{"formula": "an O vacancy near the interface of amorphous SiO2 on β-Ga2O3(-201)", "case": "1.7 Å into the β-Ga2O3 from interface 1, at a site bonded to 3 Ga", "xc": "r²SCAN", "remark": "one site in one model; a metastable level in HSE06; a nearby site is lower; a lower state of another sort isn't counted; not converged with the cell's size; the same calculation in HSE06 missed its lab check", "ε(+2/+1) above the β-Ga₂O₃ valence band maximum [eV]": 2.22}